In3PAs2 (I-4m2), +1.5% biaxial strain in the (001) plane | GGA-PBEsol (remark: without LO-TO splitting) | highest-frequency Γ mode without LO–TO splitting 290 cm⁻¹
rhombohedral MgPtAs2 (R3m, #160) | GGA-PBE | E_f -0.1 eV atom⁻¹
monoclinic MnCl2 (C2/m, #12), (001) plane strained biaxially by -2.4% | HSE | largest atomic spin magnetic moment 4.486 Bohr magnetons
KMoS2 (P-1), -1% uniaxial strain along [100] | GGA-PBEsol | calculated direct band gap 0.899 eV
CaCdO2 (P4/mmm), +3.6% biaxial strain in the (001) plane, other dimensions held | GGA-PBE | average distance from each atom to its closest neighbor 2.397 angstrom | minimum first-shell distance around O 2.397 angstrom | distance from oxygen to the furthest atom in its first coordination sphere 2.489 angstrom
monoclinic ordered Hf0.75Zr0.25Se1.5Te0.5 (Pm, #6) | PBE+D3(BJ) | length of lattice vector a 6.509 angstrom | unit-cell parameter b 3.756 angstrom | cell length c 12.55 angstrom | calculated density 7.339 g/cc | average distance from each atom to its closest neighbor 2.698 angstrom | lattice angle β of the conventional cell 90.27 °
orthorhombic FeCoPd2 (Pmmm, #47) | SevenNet-0 (machine-learned potential) | mean atomic volume 14 Å³/atom
orthorhombic ordered InP0.5As0.25Sb0.25 (Pmm2, #25), uniaxially strained by +2.25% along [010] | r2SCAN+rVV10 | mean atomic volume 29 Å³/atom